Calculated properties

crystal, symmetry, method, result, experiment
LaY, P4/nmm, DFT (PBE), enthalpy of formation 0.03 eV atom⁻¹, -
CmCrGe3, P63/mmc, DFT (r2SCAN), mean atomic volume 18.8 Å3/atom, -
wurtzite zinc sulfide, -, DFT (r2SCAN), "theoretical smallest direct band-gap energy E_g,dir 2.78 eV", "band gap = 3.91 eV (2H, 2 K, gap at Gamma)"
Na4BaO3, P3m1, DFT (PBEsol), enthalpy of formation -1.53 eV atom⁻¹, -
10 µm thick 3C-AlGaN2 layer doped at 2 × 10¹⁵ cm⁻³, -, Quantum ESPRESSO (PBE), V_BR 1920 V; log10 of the tunneling current at the breakdown voltage -8.52 A/cm²; electron drift velocity v_d at breakdown 1.15 10⁷ cm/s, -
"Si: silicon with 2 C and 1 F added, structure cbd2f6", -, our DFT code (PBEsol), total energy change from the initial state -0.53 eV, -
(110) HfZr2 surface, C2/m, DFT (r2SCAN), E_surf 1.88 J m⁻², -
Ba2Pt2Zn, Immm, DFT (PBE), net spin moment 0.00 μB per atom, -
Ca3Pd13, Im-3m, DFT (r2SCAN), enthalpy of formation -0.37 eV atom⁻¹, -
CsYSe2, P63/mmc, r2SCAN+rVV10, mass per unit volume 4.94 g cm⁻³; decomposition energy ΔE_d (compound minus competing phases) -91 meV/atom; E_coh 4.68 eV atom⁻¹, -
Pd3Rh on Ir/Pt(111) with an applied strain of +2%, -, RPBE, lowest second-layer exchange energy 0.20 eV; OH scaling-relation residual -0.25 eV, -
dicalcium silicate, Pna21, DFT (r2SCAN), mass per unit volume 3.32 g cm⁻³; E_coh 6.20 eV atom⁻¹, "Ca2SiO4 (larnite, β, P21/c): density = 3.338 g/cm³ (298 K, X-ray diffraction)"